{"compound": "amorphous In-Ga-Zn oxide (In:Ga:Zn = 2:3:1)", "system": "In atom (bonded to 5 O and 1 H; to 6 O without the defect; 2.08 Å from the defect) at an O vacancy with one H 3.4 Å away (charge -1; as H on metal; the missing O was bonded to 2 In, 1 Ga and 1 Zn; the metals nearest to the vacant site are In at 1.5 Å, In at 1.8 Å, In at 2.6 Å, In at 2.8 Å and Ga at 3.4 Å)", "method": "r2SCAN meta-GGA", "remark": "not checked against measurements; a learned potential made the glass; metals trap two of the electrons, and in HSE06 such forms are almost never as stable as charge +1; without the cell's charged background, about 0.2 eV higher per unit of positive charge; with the core hole its sign may differ", "ΔEB(In 1s, initial state) with respect to the pristine-film In average [eV]": 0.92, "initial-state In 1s core-level binding energy shift relative to the same atom in the defect-free structure [eV]": 0.76}
{"compound": "hydroxylated monoclinic ZrO2(-111), with 4.5 bridging OH per nm²", "system": "Hf atom (in C16H41HfN4; bonded to 4 N, and to O of the surface) of reacted Hf(NEt2)4 (turned into C16H41HfN4 (with H from the slab, on O)), coverage 0.56 per nm²", "method": "PBEsol ΔSCF on r2SCAN+rVV10 geometries", "remark": "its lab check passed, but had no case like this; its calibration, in a metal, may not carry over; other products may be lower; less sure for a transition metal in a compound", "Hf 4f7/2 core ionization energy (relative to the vacuum level of the surface with no adsorbate, calibrated using one experimental peak) [eV]": 19.73}
{"compound": "H adsorbed as a single atom on NiAl(110) with Al/Ni termination and 3.2 CH₂CHCH₂ units per nm² preadsorbed", "system": "cell cross-section 0.94 nm^2", "method": "rev-vdW-DF2", "remark": "the layer rearranges into a lower form than its reference", "total net Bader charge summed over the adsorbate atoms [e]": -0.44, "work function change upon adsorption, ΔΦ [eV]": -0.02, "wavenumber of the stiffest harmonic adsorbate mode [1/cm]": 1152}
{"compound": "interstitial Mo in amorphous GeSe", "system": "defect charge +6, energetically preferred site of each cell, arithmetic mean over cells", "method": "r2SCAN meta-GGA", "remark": "a learned potential made the glass; an electronic state is unsure", "q_Bader(Mo) [e]": 1.08, "net spin magnetization [μB]": 0.0}